Simulation summary

the reaction CCCHCHCCC* → CCHCHCC* + C2* on Mo(110) | r²SCAN+rVV10//rev-vdW-DF2 (remark: not checked against measurements) | reaction energy with each species adsorbed separately: -0.58 eV
methylated amorphous SiO2 (a model of SiOCH), with 2.8 Si-CH3 and 1.4 OH per nm², carrying the product of O-H* + WF6 → O-WF5* + HF, reaction WF5* + H2 → WHF4* + HF, 1.45 nm² cell, gas at 10 Pa | transition-state theory on optB88-vdW//r²SCAN+rVV10 (remark: not checked against measurements; one patch of a glass that a learned potential made; the slab may have a lower form) | log10 of net reaction events per site per second at 150 °C, disregarding competing reactions: -19.3 | log10 of net reaction events per site per second at 250 °C, disregarding competing reactions: -15.2 | log10 of net reaction events per site per second at 350 °C, disregarding competing reactions: -12.4 | log10 of net reaction events per site per second at 450 °C, disregarding competing reactions: -10.4
the reaction RhCl(PF3)2* + H* → Rh(PF3)2* + HCl* on Rh(211) | optB88-vdW//rev-vdW-DF2 (remark: the same calculation in rev-vdW-DF2 missed its lab check; a bond is so stretched that an adsorbate may be little more than its pieces; freeing the products takes more than this barrier; the barrier may be far too high, as the path may not begin at the reactant's lowest pose; probably too high; only an estimate, as no saddle converged; a reactant or product has no intact minimum) | reaction barrier referenced to the separately adsorbed reactants: 1.19 eV
MgCp2 adsorbed on bare NiAl(110), coverage 1.08 per nm², intact | r²SCAN+rVV10 (remark: partly dissociated, with a bond stretched by over 18%) | adsorbate charge state from Bader charge analysis (net charge, electron gain negative): 0.24 e | work function change upon adsorption: -0.57 eV
a-InGaZnO (In:Ga:Zn = 5:1:3), O atom (bonded to 2 In and 1 Ga; 3.22 Å from the defect) at an O vacancy (charge +2; the missing O was bonded to 3 In and 1 Zn; nearest metals In at 2.3 Å, In at 2.7 Å, Zn at 2.7 Å, In at 2.8 Å and In at 3.4 Å) | LAK on r²SCAN geometries (remark: such values missed their lab check; a learned potential made the glass; includes a lasting rearrangement of the glass) | nuclear quadrupole coupling constant C_Q of ¹⁷O: 4.55 MHz
gaseous Zr(NH2)(NMe2)⁻, doublet, anion of: amido(dimethylamido)zirconium | ωB97X-D3(BJ) | minimum center–ligand bond length r(Zr–N): 2.065 Å | longest Zr(center)–N(ligand) distance: 2.074 Å | N–Zr–N angle: 133 deg
complex of a Zn vacancy and added H near the a-HfO2/a-InGaZn4O7 heterointerface, 2.2 Å into the amorphous InGaZn4O7 from interface 1 | r²SCAN (remark: one site in one model; includes a wider rearrangement of the stack; the passivant doesn't stay bonded at the defect; its depth differs with its charge; not checked against measurements) | energy change on passivation, atoms exchanged with H2 molecules, Fermi level at midgap of amorphous InGaZn4O7 (negative if exothermic): -1.81 eV
amorphous Si2N2O with 1.7 NH2, 3.4 OH and 3.4 NH per nm², reaction PH2(tBu) → C4H10P* + H* (by P-H scission, with the H going to the surface's N or O, opening one of the surface's Si-N bonds; PH2(tBu) = (tert-butyl)phosphine), 1.18 nm² cell | optB88-vdW//r²SCAN+rVV10 (remark: not checked against measurements; its edge-sharing tetrahedra may be unusually reactive; one patch of a glass that a learned potential made; the slab has a lower form) | reaction energy from the separated reactants to the adsorbed products, with the surface annealed: -0.50 eV
the aqueous cleavage of the Ga-P bond of Ga(OH)2(H2O)-PH2 (a cluster model of GaP) by water, 2 further explicit waters, in pure water, hydrolysis | ωB97M-V/SMD//B3LYP-D4 (remark: this method missed its lab check; includes the metal's uptake of water; the metal may hold too few waters) | electronic energy of the reactant complex relative to the isolated reactants: -61.5 kJ/mol | electronic energy of the first transition state relative to the separated reactants (H transfer): 20.9 kJ/mol | electronic energy of the intermediate relative to the separated reactants (with the bond whole and no new group other than water on the metal): -29.4 kJ/mol | electronic energy ΔE of the second TS (rupture of the Ga–P bond) measured from the separated reactants: -41.0 kJ/mol | product complex (PC) electronic energy relative to infinitely separated reactants: -46.6 kJ/mol
gas-phase reaction Si(OMe)4 + H2O → Si(OH)(OMe)3 + MeOH | PBE0-D3(BJ) (remark: not checked against measurements; the barrier from the reactants' complex may be much higher) | Δ‡H (one step, 298 K, from separated reactants): 82.8 kJ/mol | ΔS‡ (298 K, 1 bar), one step, relative to separated reactants: -170 J/(mol K)
gas-phase reaction Zr(NMe2)3(Me-amd) → Zr(NMe2)3 + Me-amd, Me-amd: N,N'-dimethylacetamidinato | r²SCAN-D4//PBE0-D3(BJ) (remark: not checked against measurements) | ΔH_diss(298 K) of the bond: 414.4 kJ/mol
S substituting for Ni at the metastable form of the coincidence interface of NiAl(110) with N-terminated wurtzite AlN(000-1), one solute atom per 0.93 nm², matched at 8:11 surface cells, rotated by 12.4°, AlN strained by 3.7% and -2.7% | RPBE (remark: not checked against measurements; an idealized interface, with no sites tried inside the AlN; the clean interface may be only metastable; a lower, rearranged form isn't counted) | solute binding energy at the most stable site relative to a substitutional site in bulk NiAl, negative if bound: -2.43 eV
a Si dangling bond (backed by three Si) near the interface of SiO2 on Si(001) (model 3), 0.8 Å into the Si from interface 2, total charge -1, reaction: Si-H + H in a bond of the channel → bare Si + H2 | r²SCAN (remark: one path at one site in one model; the bonds that change differ from those named; the reactants have a lower arrangement; the same calculation in HSE06 missed its lab check) | activation barrier in the forward direction: 0.81 eV
a-InGaZnO (In:Ga:Zn = 4:1:1), O atom (bonded to 1 In, 1 Ga and 1 Zn; to 2 In and 1 Ga without the defect; 4.00 Å from the defect) at an O vacancy holding one H (charge -1; as H on metal; the missing O was bonded to 2 In, 1 Ga and 1 Zn; nearest metals Zn at 1.8 Å, In at 1.8 Å, Zn at 2.5 Å, In at 2.7 Å and In at 3.5 Å) | LAK on r²SCAN geometries (remark: such values missed their lab check; a learned potential made the glass; it may ionize in a larger cell; metals trap two of the electrons, and in HSE06 such forms are almost never as stable as charge +1) | nuclear quadrupole coupling constant C_Q of ¹⁷O: 4.61 MHz
aqueous conversion of [CaF(H2O)7]⁺ (dodecahedral, singlet) to [CaF(H2O)5]⁺ (octahedral, singlet), balanced by liquid water | r²SCAN-D4/SMD//B3LYP-D4 with no outer waters (remark: not checked against measurements) | Gibbs energy change under standard-state conditions at 25 °C: 5.5 kJ/mol
gaseous SnMe3(acac), name: (acetylacetonato)trimethyltin | ωB97X-D3(BJ) | net atomic charge of tin in the Hirshfeld scheme: 0.59 e | least positive methyl ligand charge (Hirshfeld): -0.15 e | most positive sum of stockholder (Hirshfeld) atomic charges over one methyl ligand: -0.12 e | Hirshfeld charge of the acetylacetonate ligand: -0.21 e
P21/c monoclinic phase of Hf0.5Zr0.5O2 with Gd dopants at 12.5% of cation sites and charge-neutralizing O vacancies at 3.12% of sites, clamped to the polar phase's (001) plane at 0% biaxial strain, in its own lowest orientation, one quasi-random Hf14Zr14Gd4O62 cell | r²SCAN+rVV10 | ECN of O: 3.3 | mean bond length around O: 2.140 Å
β-Si3N4, vacancy on the Si sublattice, charge -3, spin 1/2, about Cs symmetry, nucleus: Si with 4 N at 1.66 to 1.76 Å, 3.7 Å from the atom with the most spin, mean of 2 alike | HSE | net spin within the atom's Voronoi cell: 0.008 electrons | spin-up minus spin-down p occupation in the atom's PAW sphere: 0.001 electrons | N_d↑ − N_d↓ in the atom's PAW sphere: 0.004 electrons
amorphous InGaZnO4 with a surface OH density of 6.9 nm⁻², C atom (bonded to H and 2 C; one of 5 alike) of intact adsorbed aniline, coverage 0.86 per nm² | r²SCAN ΔSCF on r²SCAN+rVV10 geometries (remark: not checked against measurements; one small patch, and a learned potential made the glass; the surface is metastable, as it has a lower form) | core-level C 1s binding-energy shift (relative to C bonded to H and 2 C in gaseous aniline, 1.39 and 1.39 Å from its heavy neighbours): 0.14 eV | initial-state part of the C 1s shift (relative to C bonded to H and 2 C in gaseous aniline, 1.39 and 1.39 Å from its heavy neighbours): 1.11 eV | final-state (screening) part of the C 1s shift (relative to C bonded to H and 2 C in gaseous aniline, 1.39 and 1.39 Å from its heavy neighbours): -0.97 eV
gas-phase conversion of Rh(CH2CHCH2)3 to Rh(CH2CHCH2)2(SiH3) via silylation by SiH4 with release of CH3CHCH2 | PW6B95-D3(BJ)//ωB97X-D3(BJ) (remark: not checked against measurements) | enthalpy of reaction at 298 K: -57.1 kJ/mol
missing O atom with H added, near the boundary of amorphous SiO2 on amorphous InGaZnO4 (model 2), 5.7 Å into the amorphous SiO2 from interface 2 | HSE (remark: one site in one model) | M_tot (spin) for charge state 0: 1 μ_B | closest-neighbor bond length of the H atom, to Si, charge state 0: 1.466 Å | IAO charge of the H atom, charge state 0: -0.16 e | largest Hirshfeld atomic magnetic moment, on Si, in charge state 0: 0.59 μ_B
a-InGaZnO (In:Ga:Zn = 5:1:6), O atom (neighbours In at 2.13 Å (which has 6 O), In at 2.17 Å (5 O), In at 2.18 Å (5 O), In at 2.23 Å (6 O)), defect-free, quenched sample 1, 1 eV broadening, energy scale calibrated to ZnO's measured peak | r²SCAN with half a core hole (remark: not checked against measurements; a learned potential made the glass) | O K-edge absorption cross section at the 1st of 2 peaks: 1.00 Mb | O K-edge XANES peak height (absolute cross section, 2nd of 2 peaks): 1.11 Mb
N on O's site in amorphous In-Ga-Zn oxide (In:Ga:Zn = 1:3:2), at an O site originally bonded to Ga at 1.86 Å, Ga at 1.89 Å, In at 2.19 Å | DD-PBE0 (remark: a learned potential made the glass; not checked against measurements, and a related check on crystals missed; a single hole may be bound too weakly; one site in one model) | trap depth E_c − E_t (−1/0): 2.21 eV | trap level E_t − E_v (−1/0): 1.75 eV
2×1-reconstructed Si0.5Ge0.5(100) surface, one H per dimer atom, etch step (*Ge)2(*SiH)GeH + HF(g) → (*Ge)(*SiH)GeHF + *GeH (HF breaking the Ge-Ge back bond), 1.22 nm² cell | r²SCAN+rVV10 (remark: one random arrangement of the alloy) | Ge-F separation at the saddle point (bond formed in the reaction): 2.07 Å | Ge-H separation at the saddle point (bond formed in the reaction): 1.90 Å | r(F-H) at the TS, bond broken: 1.08 Å | r‡(Ge-Ge), bond cleaved in the reaction: 3.15 Å | lower-bound estimate of the imaginary harmonic frequency at the transition state: 358 cm⁻¹
clean (100) surface of TiN, reaction ZnEt2 → C4H9Zn* + H* (by C-H scission, on the surface's metal atoms; ZnEt2 = diethylzinc), 1.16 nm² cell | r²SCAN+rVV10 (remark: this method missed its lab check on barriers) | E_TS − E_IS, with the adsorbed state as initial state (IS): 1.79 eV | E_TS relative to the separated reactants: 0.51 eV
adsorbate-free InP(110), reaction PH2C(CH3)3(g) → PHC(CH3)3* + H* (dissociative adsorption; PHC(CH3)3 goes to the In atom and H to the P atom) at two top atoms that surface each other across a trough (bare In and bare P), 1.47 nm² cell | transition-state theory on rev-vdW-DF2//r²SCAN+rVV10 (remark: r2SCAN+rVV10 missed its lab check on barriers) | log10 of the first-order rate constant in s⁻¹ for barrier crossing from the adsorbed state at 400 °C: 8.8 | log10 of the first-order rate constant in s⁻¹ for barrier crossing from the adsorbed state at 550 °C: 9.5 | log10 of the first-order rate constant in s⁻¹ for barrier crossing from the adsorbed state at 700 °C: 10.0
NiSi (Pnma), N trapped at a vacancy of Ni | r²SCAN (remark: not checked against measurements) | base-10 logarithm of the number of vacancies per host atom needed to bind half of the nitrogen atoms at 100 °C: -27.0 | base-10 logarithm of the number of vacancies per host atom needed to bind half of the nitrogen atoms at 400 °C: -15.1 | base-10 logarithm of the number of vacancies per host atom needed to bind half of the nitrogen atoms at 800 °C: -9.6
Cs + Cs system (two neutral atoms in free space), lowest electronic state found, relative to the separate atoms | scalar-relativistic MP2 (remark: not checked against measurements) | pair interaction energy at an interatomic distance of 4 Å: -0.061 eV
Ni diffusion in the fcc Al matrix, away from grain boundaries | r²SCAN (remark: this method missed its lab check) | substitutional nickel energy relative to the most stable nickel state there: 0.00 eV | energy of the Ni–vacancy pair on the Al lattice sites above the Ni ground-state configuration there: 0.74 eV | energy penalty for Ni as an interstitial or interstitialcy relative to its most stable state there: 1.17 eV
gaseous TiCpF2, name: (cyclopentadienyl)difluorotitanium | r²SCAN-D4//ωB97X-D3(BJ) (remark: not checked against measurements) | vertical ionization energy: 7.62 eV | adiabatic ionization potential: 7.52 eV | vertical EA: 0.26 eV
a-InGaZnO (In:Ga:Zn = 3:1:1), O atom (bonded to 4 In at 2.13 to 2.39 Å), defect-free, quenched sample 4 | r²SCAN (remark: such values missed their lab check; a learned potential made the glass) | nuclear quadrupole coupling constant C_Q of ¹⁷O: 1.17 MHz | EFG asymmetry parameter η: 0.41
ZnO, layered hexagonal, buckling suppressed by constraint, Mg dopant on 66.7% of cation sites, clamped to the wurtzite phase's (0001) plane at 0% biaxial strain, one quasi-random Mg32Zn16O48 cell | HSE06 on r²SCAN+rVV10 geometries (remark: not checked against measurements) | ΔE_v (E_v minus that of the wurtzite film, anion-referenced): 0.43 eV | conduction-band edge referenced to that of the wurtzite film, with anion-site alignment: 0.66 eV